Simulation summary

Calculations on the model's 3 C atoms bonded to three Si and one O in the 4H-SiC in a stack of model 3 of a 4H-SiC slab with SiO$_2$-covered polar surfaces with PBEsol on HSE06 geometries (remark: atoms' shifts narrowly missed their lab check; one small model of the interface) yield a mean initial-state C 1s binding-energy shift (relative to the mean line inside the 4H-SiC) of 1.31 eV, a lowest initial-state C 1s binding-energy shift (relative to the mean line inside the 4H-SiC) of 1.21 eV and a highest initial-state C 1s binding-energy shift (relative to the mean line inside the 4H-SiC) of 1.37 eV.